amorphous In-Zn oxide (In:Zn = 1:5), Zn atom (bonded to 4 O; 3.60 Å from the defect) at an O vacancy holding one H (charge -1; as H on metal; the missing O was bonded to 2 In and 1 Zn; nearest metals In at 1.7 Å, Zn at 1.8 Å, In at 2.6 Å, Zn at 2.8 Å and In at 3.0 Å)
functional: LAK on r²SCAN geometries
remark: such values missed their lab check; a learned potential made the glass; it may ionize in a larger cell; metals trap two of the electrons, and in HSE06 such forms are almost never as stable as charge +1
quadrupole coupling C_Q of ⁶⁷Zn: 17.3 MHz

a-GaZnO (Ga:Zn = 1:2), Zn atom (bonded to 3 O; to 4 O without the defect; 1.71 Å from the defect) at an O vacancy (charge 0; the missing O was bonded to 1 Ga and 3 Zn; nearest metals Zn at 1.6 Å, Zn at 1.7 Å, Ga at 1.8 Å, Zn at 2.3 Å and Zn at 3.5 Å)
functional: r²SCAN
remark: such values missed their lab check; a learned potential made the glass
quadrupole coupling C_Q of ⁶⁷Zn: -19.2 MHz
field-gradient asymmetry η: 0.77

a-GaZnO (Ga:Zn = 1:5), Zn atom (bonded to 3 O and 1 H; to 4 O without the defect; 1.54 Å from the defect) at an O vacancy holding one H (charge -1; as H on metal; the missing O was bonded to 1 Ga and 2 Zn; nearest metals Ga at 1.5 Å, Zn at 1.5 Å, Zn at 1.9 Å, Zn at 3.1 Å and Zn at 3.2 Å)
functional: HSE06 on r²SCAN geometries
remark: such values missed their lab check; a learned potential made the glass; it may ionize in a larger cell; metals trap two of the electrons, and in HSE06 such forms are almost never as stable as charge +1
quadrupole coupling C_Q of ⁶⁷Zn: 18.2 MHz